Relaxed structures from a DFT study of interstitial Zn at the As core of the perfect 60° dislocation in GaAs (F-43m)

They can include metastable forms and reference structures, such as a clean host or a free molecule. Learned potentials proposed many of the starting structures, and made any amorphous part.

The defect in the dipole's cell (As288Ga288Zn), relaxed in r2SCAN:
577
Lattice="18.9511 -19.7375 -0.8986 22.6495 19.7375 0.508 0 0 16.0337" pbc="T T T"
As 24.842 -0.443 -0.219
As 23.029 -3.722 0.026
Ga 18.352 -2.888 0.021
Ga 25.332 -2.88 0.024
As 11.162 -0.774 0.022
Ga 23.191 -6.186 0.149
As 16.109 -3.757 0.116
As 20.654 -16.882 0.197
Ga 23.047 -16.066 0.207
As 23.202 -13.591 0.233
As 25.616 -10.297 0.236
Ga 20.938 -9.468 0.224
As 20.884 -7.006 0.171
As 27.962 -6.93 0.211
Ga 16.275 -6.199 0.233
As 30.339 -3.444 0.191
Ga 16.133 -16.045 0.257
As 16.285 -13.59 0.319
Ga 18.592 -12.754 0.259
Ga 25.564 -12.793 0.258
As 18.633 -10.297 0.266
Ga 27.957 -9.449 0.274
Ga 30.301 -6 0.273
Ga 14.074 -9.479 0.389
As 14.013 -7.052 0.402
Ga 11.629 -3.176 0.396
As 11.788 -10.283 0.507
Ga 32.871 -2.744 0.49
Ga 9.45 -6.388 0.618
As 40.394 -0.448 0.645
As 7.142 -7.074 0.705
As 9.406 -3.997 0.737
As 33.5 -0.323 0.734
Ga 35.908 0.443 0.684
Ga 5.105 -2.881 0.836
As 36.468 2.865 0.828
As 5.436 -0.43 0.947
Ga 1.161 0.427 1.028
Ga 7.761 0.391 0.97
Ga 32.149 3.968 1.001
Ga 34.452 7.046 0.954
As 8.802 2.7 1.104
As 29.913 3.109 1.136
As 32.14 6.357 1.052
Ga 29.813 10.26 1.148
Ga 27.569 7.064 1.23
As 27.52 9.481 1.244
Ga 11.422 3.474 1.325
As 11.32 6.009 1.261
As 25.322 6.177 1.347
Ga 13.67 6.922 1.34
As 13.661 9.442 1.277
Ga 16.007 10.268 1.348
Ga 22.973 10.27 1.341
As 16.057 12.755 1.349
Ga 25.307 13.573 1.32
Ga 25.459 3.734 1.409
As 18.425 6.151 1.411
Ga 20.727 6.978 1.401
As 20.672 9.437 1.37
As 23.008 12.724 1.364
Ga 18.415 13.551 1.388
As 18.598 16.014 1.445
As 25.446 16.021 1.388
Ga 20.968 16.853 1.447
As 16.291 2.836 1.485
As 23.227 2.851 1.507
Ga 18.587 3.685 1.502
As 14.468 -0.5 1.693
Ga 16.714 0.378 1.688
Ga 23.643 0.414 1.741
As 21.392 -0.451 1.766
As 28.286 -0.364 1.774
As 19.533 -3.725 2.045
Ga 21.809 -2.893 2
As 26.612 -3.666 2.071
Ga 14.947 -2.898 2.092
Ga 28.954 -2.778 2.124
Ga 30.277 0.904 2.06
As 17.208 -16.894 2.248
Ga 19.55 -16.041 2.212
Ga 22.053 -12.755 2.234
As 22.103 -10.287 2.228
Ga 24.432 -9.47 2.227
As 17.43 -7.021 2.234
As 24.397 -6.992 2.168
Ga 19.709 -6.18 2.167
Ga 26.721 -6.147 2.192
As 19.721 -13.58 2.255
Ga 15.191 -12.735 2.337
As 29.124 -10.317 2.297
Ga 17.494 -9.467 2.274
As 31.476 -6.89 2.308
Ga 10.593 -0.601 2.324
As 15.208 -10.3 2.371
Ga 12.865 -6.247 2.424
As 12.751 -3.817 2.437
Ga 10.641 -9.511 2.534
Ga 33.852 -6.125 2.451
As 34.006 -3.641 2.5
As 10.608 -7.106 2.596
Ga 36.438 -2.866 2.56
Ga 6.03 -6.246 2.725
As 36.956 -0.436 2.677
Ga 39.337 0.413 2.664
As 6.04 -3.833 2.832
Ga 8.317 -3.119 2.769
Ga 32.575 0.729 2.782
Ga 35.472 3.789 2.853
As 35.547 6.212 2.935
As 8.307 -0.681 3.036
As 2.219 -0.439 3.02
As 33.181 3.083 2.973
Ga 4.616 0.349 3.125
As 5.229 2.797 3.102
Ga 7.681 3.568 3.121
Ga 31.005 7.116 3.079
As 30.969 9.518 3.135
Ga 28.771 3.904 3.158
As 7.78 6.075 3.167
As 28.727 6.311 3.218
Ga 10.149 6.896 3.246
As 24.106 9.439 3.339
Ga 12.495 10.319 3.261
Ga 26.384 10.282 3.264
As 26.389 12.709 3.309
As 12.729 2.763 3.36
As 26.611 2.909 3.42
Ga 15.034 3.675 3.437
As 14.919 6.156 3.366
As 21.893 6.151 3.411
Ga 17.24 6.985 3.401
Ga 24.169 6.994 3.356
As 17.193 9.456 3.361
Ga 19.518 10.266 3.375
As 19.564 12.728 3.389
Ga 21.889 13.556 3.381
As 22.062 16.01 3.441
Ga 24.39 16.873 3.42
As 19.791 2.851 3.532
Ga 22.059 3.697 3.496
Zn 13.581 0.445 3.712
Ga 20.194 0.404 3.729
Ga 27.058 0.493 3.726
As 17.94 -0.442 3.759
As 24.841 -0.44 3.789
As 23.027 -3.719 4.034
Ga 18.35 -2.879 4.028
Ga 25.331 -2.878 4.032
As 16.11 -3.751 4.111
As 20.661 -16.884 4.203
Ga 23.055 -16.056 4.196
As 23.203 -13.584 4.234
As 25.617 -10.295 4.24
Ga 20.938 -9.466 4.229
As 20.883 -7.004 4.178
As 27.961 -6.928 4.22
Ga 16.278 -6.191 4.235
Ga 23.19 -6.184 4.156
As 30.337 -3.442 4.199
Ga 16.132 -16.043 4.264
As 16.285 -13.588 4.326
Ga 18.591 -12.752 4.265
Ga 25.567 -12.79 4.256
As 18.632 -10.295 4.272
Ga 27.957 -9.446 4.285
Ga 30.301 -5.998 4.283
Ga 14.075 -9.481 4.387
As 14.02 -7.056 4.397
As 11.789 -10.282 4.511
Ga 11.64 -3.003 4.495
Ga 32.87 -2.743 4.499
As 11.553 -0.555 4.483
Ga 9.464 -6.317 4.617
As 7.158 -7.035 4.711
As 9.439 -3.912 4.72
As 40.403 -0.446 4.659
As 33.497 -0.322 4.742
Ga 35.906 0.443 4.693
As 36.467 2.865 4.836
Ga 5.051 -2.844 4.861
As 5.792 -0.557 5.021
Ga 1.176 0.419 5.04
Ga 9.331 0.396 5.017
Ga 32.147 3.969 5.008
Ga 34.451 7.048 4.96
As 9.032 2.832 5.121
As 29.911 3.111 5.144
As 32.14 6.358 5.059
Ga 27.574 7.077 5.241
Ga 29.822 10.292 5.16
Ga 11.471 3.602 5.287
As 11.371 6.097 5.279
Ga 13.702 6.97 5.346
As 13.68 9.474 5.289
As 27.531 9.497 5.253
Ga 25.302 13.557 5.335
Ga 25.462 3.74 5.419
As 18.427 6.157 5.421
As 25.328 6.185 5.356
Ga 20.728 6.98 5.412
As 20.67 9.437 5.38
Ga 16.02 10.286 5.359
Ga 22.971 10.267 5.352
As 23.005 12.717 5.378
As 16.066 12.768 5.361
Ga 18.423 13.558 5.399
As 25.431 15.992 5.409
As 16.299 2.832 5.489
As 23.23 2.855 5.517
Ga 18.587 3.694 5.511
As 18.606 16.02 5.458
Ga 20.977 16.857 5.462
As 14.679 -0.529 5.721
As 21.392 -0.446 5.783
As 28.284 -0.363 5.782
Ga 16.851 0.398 5.798
Ga 23.643 0.416 5.752
Ga 21.81 -2.888 6.011
As 19.535 -3.724 6.051
As 26.611 -3.665 6.08
Ga 14.994 -2.92 6.13
Ga 28.953 -2.777 6.133
Ga 30.274 0.905 6.064
Ga 19.55 -16.038 6.21
Ga 22.052 -12.753 6.236
As 22.102 -10.285 6.234
Ga 24.432 -9.47 6.232
As 17.429 -7.017 6.24
As 24.396 -6.992 6.175
Ga 19.709 -6.179 6.174
Ga 26.72 -6.145 6.201
As 17.208 -16.892 6.254
As 19.72 -13.577 6.26
Ga 15.19 -12.731 6.343
As 29.124 -10.311 6.313
Ga 17.492 -9.463 6.28
As 31.476 -6.888 6.319
As 15.206 -10.296 6.376
Ga 12.883 -6.268 6.422
As 12.795 -3.855 6.433
Ga 10.64 -9.5 6.532
Ga 33.852 -6.123 6.461
As 34.005 -3.64 6.51
As 10.611 -7.095 6.588
Ga 36.437 -2.865 6.569
Ga 6.068 -6.207 6.747
As 36.955 -0.435 6.686
Ga 39.337 0.414 6.671
As 6.12 -3.781 6.816
Ga 8.415 -3.071 6.778
Ga 32.57 0.731 6.788
Ga 35.47 3.791 6.859
As 35.547 6.214 6.941
As 2.251 -0.44 7.032
Ga 4.664 0.347 6.951
As 33.18 3.084 6.98
As 9.084 -0.722 7.14
As 5.246 2.798 7.072
Ga 7.701 3.567 7.116
Ga 31.006 7.118 7.086
As 30.971 9.521 7.141
Ga 28.772 3.905 7.167
As 7.786 6.077 7.154
As 28.729 6.312 7.227
As 12.711 2.709 7.326
Ga 10.151 6.904 7.258
As 24.119 9.451 7.347
Ga 12.495 10.321 7.274
Ga 26.399 10.301 7.275
As 26.421 12.733 7.319
As 26.612 2.91 7.429
Ga 15.028 3.63 7.446
As 14.902 6.121 7.371
As 21.899 6.158 7.421
Ga 17.225 6.965 7.412
Ga 24.175 7.004 7.365
As 17.186 9.442 7.371
Ga 19.513 10.259 7.386
As 19.563 12.723 7.401
Ga 21.889 13.554 7.394
Ga 24.399 16.875 7.431
Ga 13.211 0.224 7.486
As 19.796 2.853 7.542
Ga 22.064 3.704 7.507
As 22.069 16.01 7.459
Ga 27.058 0.494 7.735
As 18.012 -0.451 7.83
As 24.842 -0.439 7.801
Ga 20.246 0.414 7.779
As 23.029 -3.72 8.043
Ga 18.373 -2.894 8.05
Ga 25.332 -2.877 8.042
As 16.134 -3.769 8.143
As 20.662 -16.878 8.201
Ga 23.058 -16.062 8.172
As 23.205 -13.587 8.233
As 25.617 -10.297 8.244
Ga 20.936 -9.464 8.235
As 20.883 -7.003 8.185
As 27.96 -6.927 8.231
Ga 23.19 -6.184 8.164
As 30.335 -3.443 8.208
Ga 16.129 -16.04 8.268
As 16.283 -13.586 8.331
Ga 25.568 -12.794 8.25
Ga 18.589 -12.747 8.269
As 18.63 -10.291 8.279
Ga 27.956 -9.445 8.295
Ga 16.287 -6.206 8.255
Ga 30.299 -5.999 8.292
Ga 14.078 -9.484 8.398
As 14.024 -7.063 8.409
Ga 11.656 -3.04 8.444
As 11.179 -0.67 8.428
As 11.788 -10.278 8.513
Ga 32.866 -2.743 8.506
Ga 9.467 -6.36 8.626
As 7.16 -7.055 8.724
As 9.459 -3.975 8.731
As 40.405 -0.446 8.664
As 33.49 -0.322 8.748
Ga 35.896 0.446 8.696
As 36.465 2.866 8.842
Ga 5.167 -2.87 8.862
As 5.702 -0.447 9.027
Ga 1.181 0.426 9.028
Ga 32.149 3.969 9.016
Ga 34.451 7.051 8.965
Ga 8.118 0.367 9.083
As 32.141 6.358 9.066
As 8.85 2.75 9.157
As 29.913 3.11 9.152
Ga 27.573 7.072 9.25
Ga 29.819 10.277 9.169
Ga 11.396 3.446 9.287
As 11.331 5.997 9.275
Ga 13.667 6.917 9.348
As 13.663 9.438 9.296
As 27.528 9.49 9.263
Ga 25.327 13.583 9.34
Ga 25.462 3.739 9.428
As 18.421 6.145 9.429
As 25.326 6.183 9.365
Ga 20.724 6.977 9.42
As 20.675 9.438 9.389
Ga 16.006 10.266 9.365
Ga 22.978 10.275 9.359
As 23.024 12.73 9.385
As 16.058 12.754 9.369
Ga 18.415 13.551 9.407
As 25.493 16.033 9.413
As 16.281 2.825 9.499
As 23.231 2.853 9.526
Ga 18.58 3.678 9.519
As 18.601 16.015 9.466
Ga 20.971 16.856 9.469
As 14.472 -0.549 9.635
Ga 16.705 0.378 9.734
As 21.418 -0.451 9.815
As 28.287 -0.363 9.791
Ga 23.662 0.418 9.776
Ga 21.821 -2.896 10.026
As 19.546 -3.733 10.072
As 26.612 -3.665 10.089
Ga 14.947 -2.937 10.118
Ga 28.954 -2.777 10.142
Ga 30.277 0.904 10.076
Ga 19.546 -16.03 10.208
Ga 22.05 -12.75 10.236
As 22.101 -10.283 10.239
Ga 24.431 -9.47 10.237
As 24.397 -6.992 10.182
Ga 19.715 -6.187 10.189
Ga 26.72 -6.145 10.21
As 17.204 -16.89 10.257
As 19.717 -13.572 10.264
As 29.123 -10.332 10.316
Ga 17.495 -9.47 10.294
As 17.434 -7.024 10.259
As 31.473 -6.898 10.326
Ga 15.192 -12.737 10.352
As 15.209 -10.304 10.385
Ga 12.876 -6.279 10.431
As 12.761 -3.869 10.426
Ga 10.643 -9.52 10.544
Ga 33.847 -6.13 10.467
As 33.999 -3.644 10.516
As 10.612 -7.12 10.602
Ga 36.429 -2.867 10.573
As 36.941 -0.435 10.687
Ga 39.316 0.419 10.662
Ga 6.069 -6.217 10.752
As 6.148 -3.786 10.847
Ga 8.45 -3.1 10.787
Ga 32.573 0.731 10.799
Ga 35.472 3.792 10.867
As 35.547 6.215 10.948
As 2.25 -0.426 11.027
Ga 4.636 0.42 11.027
As 33.182 3.084 10.988
As 9.05 -0.734 11.097
As 5.209 2.848 11.098
Ga 7.653 3.615 11.143
Ga 31.006 7.111 11.095
As 30.971 9.511 11.15
Ga 28.774 3.901 11.175
As 7.767 6.103 11.174
As 28.729 6.307 11.235
As 12.688 2.695 11.347
Ga 10.148 6.874 11.257
Ga 12.49 10.308 11.278
Ga 26.397 10.298 11.282
As 26.421 12.733 11.327
As 26.614 2.907 11.437
As 14.891 6.112 11.379
As 21.894 6.152 11.428
Ga 17.218 6.957 11.418
Ga 24.171 7 11.373
As 17.183 9.435 11.378
As 24.117 9.448 11.356
Ga 19.51 10.256 11.392
As 19.564 12.721 11.406
Ga 21.893 13.556 11.397
Ga 24.413 16.879 11.426
Ga 13.157 0.229 11.508
As 19.787 2.847 11.549
Ga 15.011 3.626 11.457
Ga 22.058 3.696 11.514
As 22.078 16.013 11.457
Ga 27.068 0.493 11.748
As 17.923 -0.458 11.778
As 24.855 -0.442 11.816
Ga 20.183 0.402 11.759
Ga 18.351 -2.894 12.048
As 16.108 -3.758 12.142
As 23.036 -3.725 12.057
Ga 25.338 -2.88 12.054
As 20.639 -16.872 12.208
Ga 23.02 -16.029 12.198
As 23.193 -13.565 12.245
Ga 20.94 -9.473 12.248
As 20.887 -7.011 12.199
As 27.961 -6.932 12.236
Ga 23.194 -6.19 12.176
As 30.336 -3.445 12.216
Ga 16.134 -16.041 12.279
As 16.285 -13.586 12.344
Ga 18.592 -12.754 12.283
Ga 25.556 -12.774 12.269
As 18.633 -10.298 12.292
As 25.612 -10.285 12.255
Ga 27.957 -9.451 12.299
Ga 16.277 -6.201 12.261
Ga 30.299 -6.002 12.299
Ga 14.079 -9.498 12.406
As 14.023 -7.078 12.411
Ga 11.639 -3.029 12.436
As 11.126 -0.655 12.434
As 11.789 -10.288 12.527
Ga 32.867 -2.744 12.515
Ga 9.469 -6.38 12.636
As 7.157 -7.062 12.732
As 40.374 -0.444 12.652
Ga 35.902 0.446 12.708
As 9.462 -3.995 12.751
As 33.494 -0.322 12.759
Ga 5.138 -2.874 12.867
As 36.468 2.867 12.852
Ga 1.129 0.438 13.007
Ga 32.15 3.964 13.025
Ga 34.452 7.043 12.977
As 5.66 -0.454 13.05
Ga 8.089 0.325 13.055
As 32.141 6.352 13.075
As 8.819 2.726 13.153
As 29.914 3.105 13.161
Ga 29.817 10.269 13.175
Ga 11.359 3.43 13.298
As 11.324 5.984 13.288
Ga 27.571 7.068 13.256
As 13.659 9.432 13.303
As 27.525 9.487 13.27
Ga 25.32 13.575 13.346
Ga 25.461 3.735 13.434
As 18.416 6.142 13.437
As 25.324 6.179 13.372
Ga 13.661 6.91 13.358
Ga 20.721 6.973 13.427
As 20.67 9.434 13.396
Ga 16.003 10.261 13.372
Ga 22.974 10.271 13.366
As 16.055 12.75 13.374
As 23.017 12.727 13.391
Ga 18.413 13.548 13.411
As 25.475 16.026 13.418
As 16.273 2.822 13.506
As 23.228 2.851 13.532
Ga 18.576 3.676 13.527
As 18.597 16.013 13.468
Ga 20.966 16.854 13.465
As 14.445 -0.54 13.651
Ga 16.695 0.371 13.731
As 21.391 -0.453 13.795
As 28.291 -0.366 13.803
Ga 23.643 0.413 13.769
Ga 21.81 -2.896 14.028
As 19.533 -3.73 14.071
As 26.616 -3.668 14.099
Ga 14.949 -2.931 14.137
Ga 30.28 0.902 14.09
Ga 19.549 -16.038 14.233
As 24.399 -6.995 14.196
Ga 19.71 -6.185 14.194
Ga 26.722 -6.149 14.218
Ga 28.957 -2.78 14.152
As 17.207 -16.893 14.271
As 19.72 -13.579 14.28
Ga 22.053 -12.756 14.264
As 22.103 -10.289 14.256
As 29.121 -10.329 14.323
Ga 17.493 -9.469 14.302
Ga 24.432 -9.472 14.255
As 17.429 -7.022 14.263
As 31.474 -6.897 14.333
Ga 15.192 -12.733 14.366
As 15.206 -10.298 14.402
Ga 12.876 -6.305 14.431
As 12.767 -3.893 14.401
Ga 33.849 -6.129 14.474
As 34.003 -3.643 14.523
Ga 10.639 -9.526 14.557
As 10.606 -7.126 14.619
Ga 36.434 -2.867 14.581
As 36.954 -0.436 14.698
Ga 39.334 0.415 14.683
Ga 6.056 -6.234 14.756
Ga 8.409 -3.137 14.783
Ga 32.577 0.731 14.811
As 6.112 -3.804 14.85
Ga 35.474 3.79 14.878
As 2.151 -0.426 15.006
Ga 4.484 0.447 14.974
As 33.183 3.085 14.999
As 35.548 6.214 14.961
As 8.868 -0.741 15.135
As 5.184 2.847 15.096
Ga 7.64 3.612 15.142
Ga 31.005 7.106 15.102
Ga 28.772 3.898 15.182
As 7.76 6.102 15.179
As 28.727 6.303 15.243
As 30.968 9.506 15.157
Ga 10.139 6.879 15.262
Ga 12.489 10.31 15.285
Ga 26.392 10.292 15.29
As 26.409 12.725 15.335
As 12.696 2.727 15.376
As 26.611 2.905 15.445
As 14.893 6.121 15.39
As 21.895 6.151 15.435
Ga 17.223 6.961 15.428
Ga 24.171 6.998 15.38
As 17.182 9.437 15.386
As 24.113 9.445 15.363
Ga 19.509 10.255 15.4
As 19.558 12.72 15.413
Ga 21.884 13.552 15.403
Ga 24.385 16.87 15.429
Ga 15.037 3.643 15.476
Ga 22.059 3.696 15.52
As 22.058 16.009 15.46
Ga 13.344 0.337 15.623
As 19.789 2.849 15.555
As 17.936 -0.453 15.771
Ga 20.192 0.404 15.756
Ga 27.059 0.49 15.751
